## cubic CdHe2SnF6 (space group Fm-3m)
EV93 results
remark: doubtful
directionally averaged hole effective mass (harmonic mean): 1.053 m₀

## orthorhombic lutetium niobate (space group Cmc2_1)
rMS-RPBEl results
directionally averaged hole effective mass (harmonic mean): 1.989 m₀

## monoclinic N2Se3O (space group Cc)
rev-vdW-DF2 results
directionally averaged hole effective mass (harmonic mean): 2.766 m₀

## tetragonal SnCd4SiO8 (space group I-4)
r²SCAN+D3(BJ)-ATM results
directionally averaged hole effective mass (harmonic mean): 1.939 m₀

## rhombohedral InGaKCsCl6 (space group R3)
LDA results
directionally averaged hole effective mass (harmonic mean): 0.924 m₀

## monoclinic TiHfSe4 (space group P2_1)
r²SCAN results
directionally averaged hole effective mass (harmonic mean): 0.318 m₀
highest phonon frequency at q = 0 for the cell used in the calculation: 266.6 cm^-1
energy of mixing ΔE_mix (reference states: HfSe2 and TiSe2, both in space group P21/c): 12.29 meV atom⁻¹

## tetragonal Mo2ZnCaO8 (space group I-4)
PBEsol results
remark: doubtful
directionally averaged hole effective mass (harmonic mean): 1.996 m₀

## rhombohedral TlLi2SbBr6 (space group R-3)
PBEsol results
directionally averaged hole effective mass (harmonic mean): 0.573 m₀
G_H: 7.86 GPa
Young's modulus (Voigt–Reuss–Hill average): 20.05 GPa
single-crystal elastic constant C11: 30.39 GPa
single-crystal elastic constant C12: 10.12 GPa

## La4S2TeSeH4 (space group C2/m)
r²SCAN+D4 results
directionally averaged hole effective mass (harmonic mean): 0.760 m₀

## orthorhombic AuLaSrS3 (space group Cmcm)
PBEsol results
directionally averaged hole effective mass (harmonic mean): 0.530 m₀

## AgTlSe2O8 (space group C2/m)
HSE06 results
remark: doubtful
directionally averaged hole effective mass (harmonic mean): 2.548 m₀

## hexagonal Fr6S2IBr (space group P-6m2)
HSE06 results
remark: doubtful
directionally averaged hole effective mass (harmonic mean): 5.137 m₀

## CsKRb2Te2 (space group P-3m1)
r²SCAN results
directionally averaged hole effective mass (harmonic mean): 0.589 m₀
G_H: 5.91 GPa
Young's modulus (Voigt–Reuss–Hill average): 15.47 GPa
single-crystal elastic constant C11: 28.02 GPa
single-crystal elastic constant C12: 19.14 GPa

## triclinic PtSe2Br6 (space group P-1)
rVV10 results
remark: doubtful
directionally averaged hole effective mass (harmonic mean): 0.652 m₀

## rhombohedral SrNaP (space group R-3m)
PBEsol results
remark: doubtful
directionally averaged hole effective mass (harmonic mean): 0.568 m₀

## monoclinic InTl3K2I6 (space group C2)
HSE06 results
remark: doubtful
directionally averaged hole effective mass (harmonic mean): 0.731 m₀

## rhombohedral Al2AsSb (space group R3m)
MGGAC results
directionally averaged hole effective mass (harmonic mean): 0.289 m₀

## trigonal Ga3In3Y2As8 (space group P3m1)
mTASK results
directionally averaged hole effective mass (harmonic mean): 0.228 m₀

## In2Al4P5Sb (space group P3m1)
r²SCAN results
directionally averaged hole effective mass (harmonic mean): 0.292 m₀

## monoclinic Cd2Ag2I3Cl3 (space group Cm)
r²SCAN results
remark: doubtful
directionally averaged hole effective mass (harmonic mean): 0.864 m₀

## hexagonal CuRbSe (space group P6_3/mmc)
r²SCAN results
directionally averaged hole effective mass (harmonic mean): 0.211 m₀

## orthorhombic Li5NaH4At2 (space group C222)
EV93 results
directionally averaged hole effective mass (harmonic mean): 0.856 m₀

## orthorhombic Rb2IBrF2 (space group Cmcm)
HISS results
directionally averaged hole effective mass (harmonic mean): 1.511 m₀
G_H: 5.69 GPa
Young's modulus (Voigt–Reuss–Hill average): 15.27 GPa
highest phonon frequency at q = 0 for the cell used in the calculation: 264.9 cm^-1
energy of mixing ΔE_mix (reference states: RbBrF and RbIF, both in space group I4/mmm): -18.51 meV atom⁻¹
Poisson's ratio from the Hill-averaged bulk and shear moduli: 0.342

## cubic Au4NaCs3 (space group Pm-3m)
PBEsol results
directionally averaged hole effective mass (harmonic mean): 0.377 m₀
G_H: 4.35 GPa
Young's modulus (Voigt–Reuss–Hill average): 11.58 GPa
single-crystal elastic constant C11: 28.96 GPa
single-crystal elastic constant C12: 2.59 GPa

## monoclinic NbLuSe4 (space group P2/c)
r²SCAN results
directionally averaged hole effective mass (harmonic mean): 0.314 m₀
highest phonon frequency at q = 0 for the cell used in the calculation: 280.3 cm^-1

## monoclinic TaMg2N3 (space group C2/c)
LDA results
directionally averaged hole effective mass (harmonic mean): 0.610 m₀

## tetragonal Mg5O2Te3 (space group I-4m2)
r²SCAN results
directionally averaged hole effective mass (harmonic mean): 0.553 m₀

## monoclinic BiMgS2Br (space group C2/m)
LDA results
remark: doubtful
directionally averaged hole effective mass (harmonic mean): 1.088 m₀

## rhombohedral WMoBaK2O8 (space group R3m)
HISS results
remark: doubtful
directionally averaged hole effective mass (harmonic mean): 4.257 m₀

## trigonal AlLiRb2F6 (space group P-3m1)
MGGAC results
remark: doubtful
directionally averaged hole effective mass (harmonic mean): 7.599 m₀

## monoclinic Ca6S5Se (space group C2/m)
r²SCAN results
directionally averaged hole effective mass (harmonic mean): 0.510 m₀

## tetragonal Ga2Se5 (space group I4/m)
HLE17 results
directionally averaged hole effective mass (harmonic mean): 0.876 m₀